DFT results

| compound | case | theory | remark | result |
|---|---|---|---|---|
| otherwise H-covered GaN(000-1) | reaction CH3* + H* → CH4(g) (recombinative desorption) at two neighbouring top atoms (N-CH3 and N-H), H on three top atoms in four, 1.05 nm² cell | r2SCAN+rVV10 | not checked against measurements; its electronic state is in doubt | energy change of reaction up to the adsorbed products 3.50 eV; desorption energy of the gas-phase product 0.19 eV |
| a-SiO2 with a surface OH coverage of 4.1 per nm² | reaction O-H* + Mo(cht)(CO)3 → O-Mo(CO)3(cht·H)* (Mo(cht)(CO)3 = tricarbonyl(cycloheptatriene)molybdenum) at a full inhibitor layer of butylphosphonic acid (bound by BuPO3H2 + OH* → PC4H10O3* + H2O; 3.4 per nm²), lateral cell area: 1.45 nm² | r2SCAN+rVV10 | not checked against measurements; one patch of a glass that a learned potential made; the slab has a lower form | reaction energy from the separated reactants to the adsorbed products 1.09 eV |